According to r2SCAN, orthorhombic Ta14NbRh [Cmmm] has a cell volume per atom of 17.7 Å³ per atom.
According to r2SCAN, triclinic B46C13 [P1] has a ΔE vs. competing phases of 25 meV/atom and an E_coh of 6.60 eV per atom.
According to r2SCAN+rVV10, monoclinic Cu3SiTe [P2/c] has a density of 6.88 g/cc, a ΔE vs. competing phases of 38 meV/atom, an E_coh of 4.00 eV per atom and a DOS at EF of 0.25 per eV per atom.
According to HSE06, tetragonal Ba2BiCoO6 [I4/mmm] has a calculated minimum direct band gap of 1.31 eV.